Simulation summary

[r²SCAN] NbLi2O3 in C2/m, Mg substitutional on Li (site 3 of 3), substitution level 1/12: a = 5.212 Å, b-axis length = 8.817 Å, lattice constant c = 5.212 Å, avg. dopant–NN distance (6 neighbors) = 2.099 Å, relative variation of the volume per atom = -0.056 %
[r²SCAN] Zn4Sc5Mg in P4/mmm, Ta substitutional on Sc (site 3 of 3), substitution level 1/20: a = 3.331 Å, lattice constant c = 17.29 Å, avg. dopant–NN distance (13 neighbors) = 3.067 Å, relative variation of the volume per atom = -1.498 %
[PBEsol] IrCrTi2 in Fm-3m: a = 6.062 Å
[HSE06] Cd5S3Te2 in Imm2: a = 4.347 Å, b-axis length = 21.88 Å, lattice constant c = 6.104 Å, ρ = 5.226 g cm⁻³, average nearest-neighbor distance = 2.604 Å, shortest nearest-neighbor distance = 2.539 Å
[r²SCAN] Al5Mo in P6322, Pd substitutional on Al (site 3 of 3), substitution level 1/40: a = 4.856 Å, lattice constant c = 8.874 Å, avg. dopant–NN distance (12 neighbors) = 2.750 Å, relative variation of the volume per atom = -0.145 %
[r²SCAN] Ga8N5P3 in P3m1, As substitutional on N (site 1 of 5), substitution level 1/15: a = 3.467 Å, lattice constant c = 22.73 Å, avg. dopant–NN distance (4 neighbors) = 2.385 Å, relative variation of the volume per atom = 2.854 %
[r²SCAN] wurtzite-stannite ZnCu2SiSe4, Ge substitutional on Cu, substitution level 1/8: a = 7.672 Å, b-axis length = 6.897 Å, lattice constant c = 6.532 Å, relative variation of the volume per atom = 2.238 %
[r²SCAN] Sn4AgRu in Fmmm, Ge substitutional on Sn, substitution level 1/16: a = 9.432 Å, b-axis length = 9.421 Å, lattice constant c = 11.43 Å, avg. dopant–NN distance (13 neighbors) = 3.146 Å, relative variation of the volume per atom = -1.116 %
[HSE06] tetragonal MoSrO4, vanadium substitutional on Sr, substitution level 1/8: a = 5.407 Å, lattice constant c = 11.93 Å, avg. dopant–NN distance (8 neighbors) = 2.566 Å, relative variation of the volume per atom = -1.607 %
[r²SCAN] chalcopyrite SnZnN2, P substitutional on N, substitution level 1/16: a = 4.810 Å, lattice constant c = 9.639 Å, avg. dopant–NN distance (4 neighbors) = 2.323 Å, relative variation of the volume per atom = 3.420 %
[HSE06+D3] ZrSnS4 in Cm: a = 25.15 Å, b-axis length = 3.643 Å, lattice constant c = 6.394 Å, ρ = 3.961 g cm⁻³, average nearest-neighbor distance = 2.544 Å, conventional unit-cell parameter β = 104.6 °
[r²SCAN] Cu3PS4 in I-42m: a = 5.187 Å, lattice constant c = 10.18 Å
[PBEsol] Cu2MgSiSTe3 in Cm: a = 8.390 Å, b-axis length = 8.374 Å, lattice constant c = 6.939 Å, ρ = 5.000 g cm⁻³, average nearest-neighbor distance = 2.376 Å, conventional unit-cell parameter β = 125.9 °
[r²SCAN] SnSi7 in Pmm2, As substituting for Si (site 4 of 7), 1 in 28: a = 3.957 Å, b-axis length = 12.96 Å, lattice constant c = 6.802 Å, avg. dopant–NN distance (4 neighbors) = 2.467 Å, relative variation of the volume per atom = 0.470 %
[r²SCAN] Au3Mg2Ca in P4/mmm: a = 3.369 Å, lattice constant c = 10.27 Å, ρ = 9.686 g cm⁻³, average nearest-neighbor distance = 2.881 Å, mean Ca–neighbor distance (14 nearest neighbors) = 3.260 Å
[r²SCAN] ScPd4As2 in P42/mnm, Si substituting for As, 1 in 8: a = 7.646 Å, lattice constant c = 3.961 Å, avg. dopant–NN distance (6 neighbors) = 2.390 Å, relative variation of the volume per atom = -0.668 %
[r²SCAN] Al2In3Sc3N8 in P3m1, Zn substitutional on Al (site 2 of 2), substitution level 1/4: a = 6.891 Å, lattice constant c = 5.375 Å, avg. dopant–NN distance (4 neighbors) = 2.034 Å, relative variation of the volume per atom = 0.938 %
[r²SCAN] Os4YLa in F-43m, Sr substitutional on Y, substitution level 1/4: a = 7.677 Å, avg. dopant–NN distance (16 neighbors) = 3.298 Å, relative variation of the volume per atom = 1.336 %
[r²SCAN] Na2RbCsSe2 in P4mm, Sr substitutional on Na, substitution level 1/8: a = 5.020 Å, lattice constant c = 8.221 Å, avg. dopant–NN distance (4 neighbors) = 2.990 Å, relative variation of the volume per atom = 6.220 %
[r²SCAN] delafossite AlCuO2 in R-3m, Sc substitutional on Cu, substitution level 1/16: a = 2.849 Å, lattice constant c = 17.09 Å, avg. dopant–NN distance (2 neighbors) = 2.000 Å, relative variation of the volume per atom = 1.135 %
[r²SCAN] InSc2Mg in Cmcm, Cd substitutional on In, substitution level 1/12: a = 6.751 Å, b-axis length = 10.42 Å, lattice constant c = 5.095 Å, avg. dopant–NN distance (12 neighbors) = 3.167 Å, relative variation of the volume per atom = -0.054 %
[r²SCAN] InGa2Al4P7 in Imm2: a = 3.908 Å, b-axis length = 3.911 Å, lattice constant c = 38.75 Å
[r²SCAN] Sc3Te2Se2 in P-1: a = 3.928 Å, b-axis length = 6.832 Å, lattice constant c = 7.017 Å
[r²SCAN] Zn3Cd2MgSe6 in Cm, Cl substitutional on Se (next to 3 Cd and 1 Zn), 16.7% Cl doping: a = 15.57 Å, b-axis length = 4.082 Å, lattice constant c = 9.809 Å, avg. dopant–NN distance (4 neighbors) = 2.700 Å, relative variation of the volume per atom = 0.909 %